{"formula": "Pt4Mg4Si3", "sg": "No. 15", "xc": "r²SCAN", "plasma frequency ωp [eV]": 2.85, "root-mean-square Fermi velocity [×10⁵ m/s]": 5.13, "figure of merit ρ0λ [×10⁻¹⁶ Ω m²]": 33.7, "ωp,min [eV]": 2.29, "maximum Drude plasma frequency [eV]": 3.68, "ρλ product along the best axis [×10⁻¹⁶ Ω m²]": 21.4}
{"formula": "GaRuCo2Sc4", "sg": "No. 166", "xc": "r2SCAN+SOC", "magnetocrystalline anisotropy K [MJ/m³]": 0.13, "magnetocrystalline energy [meV per magnetic atom]": 0.056}
{"formula": "GaMnTi2", "sg": "No. 123", "xc": "r²SCAN", "average interband ε₂ between 800 and 2500 nm": 25}
{"formula": "Na2Al2SiS6", "sg": "Cc", "xc": "r²SCAN", "hole effective mass at 9 degrees from the crystallographic c direction [m_0]": 1.9, "m*h,b [m_0]": 9.7, "valence-band hole effective mass at an angle of 9° to the reciprocal axis a* [m_0]": 12}
{"formula": "SrRhIrAs2", "sg": "I-4m2", "xc": "r²SCAN", "volume [Å3/atom]": 20}
{"formula": "Y2AgGa9", "sg": "P4/mmm", "xc": "r²SCAN", "Ga 4p PDOS per atom integrated over occupied states": 2.0, "centre of gravity of the occupied Ga 4p states with respect to the Fermi energy [eV]": -3.70}
{"formula": "hexagonal K2SiF6", "sg": "P63mc", "xc": "r²SCAN", "electron band mass [m_0]": 0.56}
{"formula": "MgCuBr4", "sg": "No. 12", "xc": "HSE06", "calculated band gap Eg [eV]": 1.5}
{"formula": "ordered TeBr0.5Cl0.5", "sg": "No. 12", "xc": "r2SCAN+rVV10", "first-neighbor distance r(Te–Cl) [Å]": 2.42, "nearest-neighbour Te–Te distance [Å]": 2.90, "first-neighbor distance r(Te–Br) [Å]": 2.94}
{"formula": "Cu2PtPd3", "sg": "No. 65", "xc": "r²SCAN", "electronic DOS at the Fermi energy [per eV per atom]": 1.02}
{"formula": "CoFr2S2", "sg": "No. 72", "xc": "r2SCAN+rVV10", "n-type DOS effective mass [m_0]": 6.3, "CB effective density of states at 300 K [cm⁻³]": 3.9e+20, "energy of the next same-spin conduction band above the lowest conduction band [eV]": 0.00, "effective mass of a hole (m*h) [m_0]": 3.9, "valence band DOS mass [m_0]": 6.8, "300 K effective density of valence-band states NV [cm⁻³]": 4.4e+20}
{"formula": "ordered PtTe1.5S0.5", "sg": "No. 12", "xc": "r2SCAN+rVV10", "average Bader volume of Pt [Å³]": 19.4, "average Bader volume of Te [Å³]": 30.6, "average Bader volume of S [Å³]": 25.8}